First-principles data

formula & space group & case & theory & result \\
\hline
AlGaBAs$_3$ & Imm2, No. 44 & - & r2SCAN meta-GGA & lowest optical phonon at the zone centre (negative if imaginary) 85.19 cm⁻¹; mean lattice thermal conductivity at 300 K 34.40 W/(m K); mean lattice thermal conductivity at 300 K with a single isotope of each element 35.16 W/(m K) \\
Zn$_4$PbS$_2$Se$_3$ & R3m, No. 160 & on the lattice of HgZn4S2Se3 & DFT (PBEsol) & lowest optical phonon at the zone centre (negative if imaginary) -31.41 cm⁻¹ \\